DFT results

Within PBEsol, intermetallic NaBa2Tl9 [P4/mmm, #123] is found to have a crystallographic density D_x of 9.88 g/cm^3 and a total density of states (TDOS) at E_F of 0.59 per eV per atom. the lead gallium fluoride Pb2GaF7 [Fm-3m, #225] was studied in r2SCAN, where its crystallographic density D_x equals 6.96 g/cm^3, its energy relative to competing phases equals 566 meV/atom and its cohesive energy of the solid equals 3.62 eV atom⁻¹. Within r2SCAN, Cu2SiSe4 [I-4, #82] is found to have a crystallographic density D_x of 5.13 g/cm^3, an energy relative to competing phases of 66 meV/atom, a cohesive energy of the solid of 3.51 eV atom⁻¹ and a total density of states (TDOS) at E_F of 0.87 per eV per atom. As measured, Sr3Ga2N4 (orthorhombic, Pnna) has a density of 5.204 g/cm³ (X-ray density). Sr3Ga2N4 [Pnnm] was studied in r2SCAN, where its crystallographic density D_x equals 5.27 g/cm^3 and its cohesive energy of the solid equals 4.10 eV atom⁻¹. Within r2SCAN+rVV10, C2ON2 [Cmcm, #63] is found to have a crystallographic density D_x of 1.99 g/cm^3, an energy relative to competing phases of 466 meV/atom and a cohesive energy of the solid of 5.54 eV atom⁻¹. intermetallic LiGa [Fd-3m, #227] was studied in r2SCAN, where its crystallographic density D_x equals 4.33 g/cm^3, its cohesive energy of the solid equals 2.57 eV atom⁻¹ and its total density of states (TDOS) at E_F equals 0.08 per eV per atom. RbSmTe2 [R-3m] was studied in r2SCAN+rVV10, where its crystallographic density D_x equals 5.34 g/cm^3 and its energy relative to competing phases equals -149 meV/atom. Within r2SCAN+rVV10, Be3B2C4N4 [C2, #5] is found to have a crystallographic density D_x of 1.68 g/cm^3, an energy relative to competing phases of 962 meV/atom and a cohesive energy of the solid of 5.67 eV atom⁻¹. Within r2SCAN+rVV10, the thallium tantalum oxide Tl3TaO4 [P6_3/m, #176] is found to have a crystallographic density D_x of 7.65 g/cm^3, an energy relative to competing phases of 42 meV/atom and a cohesive energy of the solid of 5.14 eV atom⁻¹. Within PBE, the tantalum tungsten silicide TaWSi [P-62m, #189] is found to have a crystallographic density D_x of 14.02 g/cm^3, an energy relative to competing phases of -22 meV/atom, a cohesive energy of the solid of 7.45 eV atom⁻¹ and a total density of states (TDOS) at E_F of 0.32 per eV per atom. Within r2SCAN+rVV10, SrSnGeSe3S [P2_1/m, #11] is found to have a crystallographic density D_x of 4.85 g/cm^3, an energy relative to competing phases of 85 meV/atom and a cohesive energy of the solid of 3.87 eV atom⁻¹. Within r2SCAN, the magnesium ruthenium hydride Mg2RuH4 [Cmcm, #63] is found to have a crystallographic density D_x of 3.64 g/cm^3 and an energy relative to competing phases of -36 meV/atom.